DFT results

tetragonal LaCoSb₂ in P4/nmm, no. 129 by AM05 -> net magnetization 0.22 Bohr magnetons per atom
trigonal SnZn₃Se₃Te in P3m1, no. 156 by LDA (remark: doubtful: the gap is so narrow that the bands may be inverted) -> average electron effective mass 0.68 m_0
triclinic Sr₃CaRuN₄ in P1, no. 1 by HSE06 (remark: doubtful: the cell and its end members may not have kept one structure) -> energy relative to the composition-weighted average of Ca₄RuN₄ and Sr₄RuN₄ in their P1̄ forms 6.775 meV atom⁻¹
tetragonal Ag₂ZnTiTe₄ in I4̄, no. 82 by r²SCAN -> ρ_calc 5.655 g cm⁻³, avg. NN distance r_NN 2.673 Å, lattice parameter along the a axis 6.344 Å, cell length c 12.25 Å, mean Ti-site bond distance (CN = 4) 2.628 Å
orthorhombic ordered PbSi₀.₅Ge₁.₅ in Imm2, no. 44 by LDA (remark: doubtful: it includes the strain energy of another functional's geometry) -> heat of formation 0.25 eV per atom
rhombohedral ZrMoTiTe₆ in R3, no. 146 by r²SCAN -> DOS near E_F (about ±0.4 eV) 0.383 states/eV per atom, spin polarisation in the vicinity of the Fermi level 16.39 %, maximum local spin moment 1.866 Bohr magnetons
orthorhombic LiAgO in Cmmm, no. 65 by r²SCAN-L (remark: doubtful: the cell and its end members may not have kept one structure) -> energy relative to the composition-weighted average of Li₂O and Ag₂O in their P42/mnm forms -24.39 meV atom⁻¹
rhombohedral Ti₃N₂ in R3̄c, no. 167, keeping the Zr₃N₂ lattice by r²SCAN+D3(BJ) -> DOS near E_F (about ±0.2 eV) 0.576 states/eV per atom
monoclinic TaNbWRu₃ in Pm, no. 6 by HSE06 -> DOS near E_F (about ±0.2 eV) 0.213 states/eV per atom
Mg2SeTe in R-3m, -0.5% uniaxial strain along [1-100] by r²SCAN -> lowest optical-branch frequency at the BZ center (negative for an imaginary mode) 77.65 1/cm, in-plane (⊥ c) lattice thermal conductivity at 300 K 2.462 W/m-K, lattice thermal conductivity parallel to c (300 K) 2.829 W/m-K
InAlSb2 in R3m, +1.5% biaxial strain in the (0001) plane, other dimensions held by B3PW91 -> theoretical band gap 1.18 eV
rhombohedral Mg₂InSbO₆ in R3, no. 146 by PET-OMat-S (machine-learned potential) (remark: without LO-TO splitting) -> highest phonon wavenumber at q = 0 (without LO–TO splitting) 655 1/cm
monoclinic BeCuGaSe₃ in Cm, no. 8 by PBEsol (remark: doubtful) -> direction-averaged hole mass m_h (harmonic mean) 0.289 m_0
Sn2AsPS6 in R3 by rVV10 -> average electron effective mass 0.41 m_0
orthorhombic strontium orthostannate in Pbam, no. 55 by rigid-ion Morse (force field) -> volume 15.1 A^3/atom
tetragonal YAuIn₅ in P4/mmm, no. 123 by LDA -> DOS near E_F (about ±0.2 eV) 0.411 states/eV per atom
tetragonal zinc silicate in I4̄2m, no. 121 by AM05 -> average electron effective mass 0.35 m_0
triclinic Na₂CdZn₃AlGaO₈ in P1, no. 1 by PBEsol -> Voigt–Reuss–Hill shear modulus 35.83 GPa, Young's modulus (Voigt–Reuss–Hill average) 96.85 GPa, ν_VRH 0.351, polycrystalline P-wave velocity 5.740 km/s, S-wave velocity of the polycrystalline material 2.748 km/s
tetragonal Cs₃RbN₆Cl₂ in P4, no. 75 by LDA -> average electron effective mass 1.52 m_0
orthorhombic Ga₃BAs₂Sb₂ in Pmm2, no. 25 by HSE06 -> theoretical E_g (direct) 0.440 eV
Ga3Al2Bi3Sb2 in C2, +0.8% biaxial strain in the (001) plane by PBEsol -> volume 30.8 A^3/atom
monoclinic ZrPtSTeSe₂ in Cm, no. 8 by r²SCAN -> DOS near E_F (about ±0.4 eV) 0.136 states/eV per atom
tetragonal Na₂SrSiO₄ in I4̄2m, no. 121 by HSE06+BSE -> electron–hole binding energy of the lowest direct excitonic state 0.763 eV, energy of the lowest optically active exciton 5.357 eV, n_BSE(589 nm) 1.774
orthorhombic Cs₄Zn₂SnSi in Amm2, no. 38 by HISS -> theoretical band gap 0.95 eV